| Crystal | Case | Method | Mean lattice thermal conductivity at 300 K by the Boltzmann equation in HSE06 [W/(m K)] | Lattice thermal conductivity in its worst direction at 300 K by the Boltzmann equation in HSE06 [W/(m K)] | Ratio of the best direction's lattice thermal conductivity to the worst's at 300 K by the Boltzmann equation in HSE06 | Mean width of the phonons, as a share of their frequency, at 300 K by the Boltzmann equation in HSE06 [%] | Share of the lattice thermal conductivity that is tunnelling between modes at 300 K by the Boltzmann equation in HSE06 [%] | lab value |
|---|---|---|---|---|---|---|---|---|
| fluorite CeO2 | temperature: 300 | Boltzmann equation in the hybrid HSE06 | 13.39 | 13.39 | 1.00 | 2.40 | 4.18 | thermal conductivity = 11.7 W/(m K) (320 K) |